{"compound": "CuAsO2", "space_group": "C2", "method": "r²SCAN", "hole mass (at 6° from the normal to the bc plane) [m_e]": 0.57, "hole mass (along b) [m_e]": 1.9, "hole mass (at 6° from c) [m_e]": 7.8}
{"compound": "Na3Nd2YS6", "space_group": "C2/m", "method": "r2SCAN shifted to the HSE06 gap", "refractive index at long wavelengths": 2.22, "electronic permittivity": 4.95, "refractive index at 589 nm": 2.34, "birefringence at long wavelengths": 0.118, "birefringence at 589 nm": 0.146, "Abbe number": 14}
{"compound": "Ti2CoIr", "space_group": "P4/mmm", "method": "r²SCAN", "remark": "metallic, and in good metals electrons carry most of the heat", "bulk over shear modulus": 2.27, "longitudinal sound speed [km/s]": 5.64, "transverse sound speed [km/s]": 2.97, "mean sound speed [km/s]": 3.32, "Debye temperature [K]": 408, "minimum lattice thermal conductivity [W/(m K)]": 1.1}
{"compound": "Ba2SrU3N8", "space_group": "R3m", "method": "r2SCAN with spin–orbit coupling", "r2SCAN gap with the coupling [eV]": 1.20}